Computed values

At the r²SCAN level, MgCdSn2P2As2 in P1, #1 ([100] axis strained uniaxially by -1.5%) shows an average volume per atom of 26 Å^3/atom.
According to r2SCANh, Hf4Ir4BiSb3 in P-43m, #215 has an average volume per atom of 21 Å^3/atom.
At the PET-MAD-S 1.6 (machine-learned potential) level, Mg4CdZnO6 in P2/m, #10 shows an average volume per atom of 10 Å^3/atom.
At the rVV10 level, Al2IClBr4 in P1 (remark: doubtful: it relaxed to a cell whose proportions differ from the given one's by over 8%) shows an average volume per atom of 28 Å^3/atom.